Calculated properties

the reaction CH2CCHC* + O* → CHCCHC* + OH* on Rh(111) by harmonic transition-state theory on r2SCAN+rVV10//rev-vdW-DF2 (remark: the same calculation in rev-vdW-DF2 missed its lab check on barriers; the slab's lower magnetic state isn't used) -> log₁₀(k1/s⁻¹), forward step, per site with θ = 1 for each adsorbed reactant, T = 200 °C -2.9, log₁₀(k1/s⁻¹), forward step, per site with θ = 1 for each adsorbed reactant, T = 300 °C -0.1, log₁₀(k1/s⁻¹), forward step, per site with θ = 1 for each adsorbed reactant, T = 400 °C 1.9, log10(k_rev/s⁻¹) at 300 °C, per site at unit coverages 1.0
AlN (No. 186), wurtzite structure, under a constant hydrostatic tension of 2 GPa, in tension along [0001], other stresses relaxed, stress and strain counted from the hydrostatic state by DFT-r2SCAN -> frequency of the softest non-translational phonon mode in a small supercell under 15% tensile strain (negative values denote imaginary modes) 4.66 THz